DFT results

compound & symmetry & system & functional & remark & result \\
\hline
RhSn$_{2}$ & Fm-3m & Sb at the Sn position (Sb$_\text{Sn}$), 1 in 16 & PBEsol & - & energy of substitution 0.07 eV \\
BaGa2Ge2 & I4/mmm & (100) surface, 13.4 Å film & r²SCAN & doubtful & density of states within about 0.2 eV of the Fermi energy 0.407 states/eV per atom \\
ScMo$_{2}$Al$_{3}$In & Fmm2 & - & HSE06 & - & longitudinal sound velocity v$_{l}$ (polycrystalline) 6.569 km s⁻¹; polycrystalline shear wave velocity 3.813 km s⁻¹; Debye temperature from elastic wave velocities 487.9 K \\
Cu2Ru3O8 & C2/m & (100) surface, 14.1 Å film & LDA & doubtful & work function Φ 5.62 eV \\